DFT results

We ran HSE06 (partly with r2SCAN force constants) + T-matrix and Boltzmann transport on an aluminum-on-carbon substitution in 3C-SiC [F-43m, #216] (defect conc. 1E20/cm3, q = +1, 2 unpaired e⁻, excl. free-carrier scattering) (remark: the same calculation in r2SCAN missed its lab check on dopants that give free carriers; the defect's scattering is probably a little low; leaves out scattering by the defect's spin or reorientation; rough, as its electronic state depends on the k-points) and found that its mean phonon-defect scattering rate at 2 THz (force-constant perturbation only) is 0.76 ns⁻¹, its mean phonon-defect scattering rate at 3 THz (force-constant perturbation only) is 4.9 ns⁻¹, its mean phonon-defect scattering rate at 4 THz (force-constant perturbation only) is 24 ns⁻¹, its mean phonon-defect scattering rate at 6 THz (force-constant perturbation only) is 390 ns⁻¹, its mean phonon-defect scattering rate at 8 THz (force-constant perturbation only) is 250 ns⁻¹ and its mean phonon-defect scattering rate at 12 THz (force-constant perturbation only) is 140 ns⁻¹.